Simulation summary

formula	system	functional	remark	harmonic wavenumber [cm-1]
otherwise H-covered Si(001)-2×1	gain peak (mostly the antisymmetric Si-H stretch of SiH3 bonded to Ge) in the infrared difference spectrum (after less before, reacting groups only, field normal to the surface, 20 cm-1 line width) of the step SiH3Cl(g) → SiH3* + Cl* (at neighbouring atoms of two dimers in one row (bare Ge and bare Ge)), 2.4 nm² cell	r2SCAN+rVV10	the product may have lower forms	2236